Ni3Sn2Sb2 (space group C2/m), (100) plane strained biaxially by +2% | PET-OMAD-S (machine-learned potential) | energy relative to the unstrained cell: 6.502 meV/atom | mean in-plane stress, positive in tension: 2.851 GPa
PbSi7C8 (space group P3m1), uniaxially strained by -1% along [0001] | MACE-MPA-0 (machine-learned potential) | energy relative to the unstrained cell: 1.451 meV/atom | uniaxial stress, positive in tension: -4.112 GPa
WMoSe2Te2 (space group P-6m2), (0001) plane strained biaxially by +2.4% | r2SCAN+rVV10 (remark: doubtful: it includes the strain energy of another functional's geometry) | energy relative to the unstrained cell: -0.039 meV/atom
Ti2NbCo4Al5 (space group Pm), (100) plane strained biaxially by -2.25% | MACE-MPA-0 (machine-learned potential) | energy relative to the unstrained cell: 10.21 meV/atom | mean in-plane stress, positive in tension: -5.388 GPa
CdZnTe2 (space group R3m), uniaxially strained by +2% along [11-20] | MACE-MPA-0 (machine-learned potential) | energy relative to the unstrained cell: 1.642 meV/atom | uniaxial stress, positive in tension: 0.785 GPa
paratellurite (TeO2), (001) plane strained biaxially by +0.8% | PET-OMat-S (machine-learned potential) | energy relative to the unstrained cell: 0.431 meV/atom | mean in-plane stress, positive in tension: 0.527 GPa
Bi3SbTe6, isolated sheet, -2.4% in-plane biaxial strain | PET-OMat-S (machine-learned potential) | energy relative to the unstrained cell: 7.658 meV/atom | mean in-plane stress, positive in tension: -1.576 N/m
rutile MnF2, (001) plane strained biaxially by +3.6% | MACE-MPA-0 (machine-learned potential) (remark: not the ground state) | energy relative to the unstrained cell: 11.53 meV/atom | mean in-plane stress, positive in tension: 3.636 GPa